DFT results

According to r2SCAN meta-GGA, potassium sodium lutetium oxide (K2NaLu3O6) (C2/m, monoclinic) has a formation energy of -3.00 eV per atom. At the r2SCAN meta-GGA level, lanthanum tantalum oxide (LaTaO4) (C2/c, monoclinic) shows a formation energy of -3.52 eV per atom. According to r2SCAN meta-GGA, Ge2PPd6 (Pnma, orthorhombic) has a formation energy of -0.49 eV per atom. According to r2SCAN meta-GGA, O8P2ScY (I-4m2, tetragonal) has a formation energy of -3.21 eV per atom. According to DFT (PBEsol), rhodium telluride (Rh3Te) (I4/mmm, tetragonal) has a formation energy of -0.10 eV per atom. At the DFT (PBE) level, CaNi4Zn2 (P42/mnm) shows a formation energy of -0.19 eV per atom. At the r2SCAN+rVV10 level, vanadium ruthenium antimonide (VRuSb) (I4mm, tetragonal) shows a formation energy of -0.10 eV per atom. At the rev-vdW-DF2 level, rubidium hafnium iodide (Rb2HfI6) (P-3, trigonal) shows a formation energy of -1.20 eV per atom. According to r2SCAN meta-GGA, Ca3PBrCl2 (P4/mmm) has a formation energy of -2.22 eV per atom. According to r2SCAN meta-GGA, magnesium palladium arsenide (MgPdAs) (F-43m, cubic) has a formation energy of -0.59 eV per atom. According to optB86b-vdW, Ca2Cl2O2 (C2/m, monoclinic) has a formation energy of -2.34 eV per atom. At the DFT (PBE) level, rocksalt SZr (Fm-3m, cubic) shows a formation energy of -1.39 eV per atom.